Computed values

[DFT (r2SCAN)] NbMn4P2 (niobium manganese phosphide) (P42/mnm): electronic DOS at the Fermi energy = 0.56 per eV per atom